Compound; Case; Theory; Remark; Result
gaseous Fe(CO)3(py); name: tricarbonyl(pyridine)iron; ωB97M-V//ωB97X-D3(BJ); not checked against measurements; vertical ionization energy 6.55 eV
gaseous Mo(NCMe)2; name: bis(acetonitrile)molybdenum; CCSD(T)//ωB97X-D3(BJ); not checked against measurements; "vertical ionization energy 7.57 eV; vertical electron affinity 0.91 eV; anion vertical detachment energy 1.93 eV"
gaseous Nb(SiH3)F4; name: tetrafluoro(silyl)niobium; CCSD(T)//ωB97X-D3(BJ); not checked against measurements; "vertical ionization energy 10.40 eV; adiabatic ionization energy (the cation is rearranged) 7.86 eV; vertical electron affinity 1.26 eV; adiabatic electron affinity 2.12 eV; anion vertical detachment energy 2.74 eV"
gaseous PdMe2(PMe3); name: dimethyl(trimethylphosphine)palladium; PBE0-D3(BJ)//ωB97X-D3(BJ); not checked against measurements; "vertical ionization energy 7.42 eV; adiabatic ionization energy (the cation is rearranged) 5.48 eV; adiabatic electron affinity 0.31 eV; anion vertical detachment energy 0.67 eV"
gaseous NbF5(NHMe2); name: (dimethylamine)pentafluoroniobium; r2SCAN-D4//ωB97X-D3(BJ); not checked against measurements; "vertical ionization energy 11.09 eV; adiabatic ionization energy (the cation is in loosely held pieces) 8.81 eV; adiabatic electron affinity 1.03 eV; anion vertical detachment energy 1.56 eV"
gaseous TeCl(NHtBu); name: (tert-butylamido)chlorotellurium; PBE0-D3(BJ)//ωB97X-D3(BJ); not checked against measurements; "vertical ionization energy 8.10 eV; vertical electron affinity 0.18 eV; adiabatic electron affinity 1.47 eV; anion vertical detachment energy 2.82 eV"
gaseous Cr(CO)4(NCMe); name: (acetonitrile)tetracarbonylchromium; r2SCAN-D4//ωB97X-D3(BJ); "not checked against measurements; the double hybrid and the other functionals disagree"; "vertical ionization energy 7.36 eV; vertical electron affinity 1.21 eV"
gaseous Ge(Me-amd)2; name: bis(N,N'-dimethylacetamidinato)germanium; B2GP-PLYP-D3(BJ)//ωB97X-D3(BJ); not checked against measurements; "vertical ionization energy 7.09 eV; adiabatic ionization energy 6.29 eV"
gaseous AsMe2(NEt2); name: (diethylamino)dimethylarsine; ωB97M-V//ωB97X-D3(BJ); not checked against measurements; "vertical ionization energy 7.83 eV; adiabatic ionization energy 7.16 eV"
gaseous SnMe2(NMe2); name: (dimethylamido)dimethyltin; CCSD(T)//ωB97X-D3(BJ); not checked against measurements; "vertical ionization energy 6.63 eV; adiabatic ionization energy 5.97 eV; vertical electron affinity 1.13 eV; adiabatic electron affinity 1.76 eV; anion vertical detachment energy 2.41 eV"
gaseous Ru(vtms)(CO)3; name: tricarbonyl(vinyltrimethylsilane)ruthenium; ωB97M-V//ωB97X-D3(BJ); not checked against measurements; "vertical ionization energy 7.67 eV; adiabatic ionization energy 6.80 eV; vertical electron affinity 0.23 eV; adiabatic electron affinity (the anion is rearranged) 1.58 eV; anion vertical detachment energy (the anion is rearranged) 2.28 eV"
gaseous Fe(CO)3(PF3); name: tricarbonyl(trifluorophosphine)iron; B2GP-PLYP-D3(BJ)//ωB97X-D3(BJ); "not checked against measurements; a ground state's spin is unsure; spin-contaminated"; "vertical ionization energy 8.76 eV; adiabatic ionization energy 7.84 eV; adiabatic electron affinity 2.32 eV"
gaseous CuCp(PH3); name: (cyclopentadienyl)(phosphine)copper; CCSD(T)//ωB97X-D3(BJ); not checked against measurements; "vertical ionization energy 7.50 eV; adiabatic ionization energy 7.31 eV"
gaseous ReI5; name: rhenium pentaiodide; CCSD(T)//ωB97X-D3(BJ); "not checked against measurements; includes a large, rough spin-orbit shift"; vertical ionization energy 8.11 eV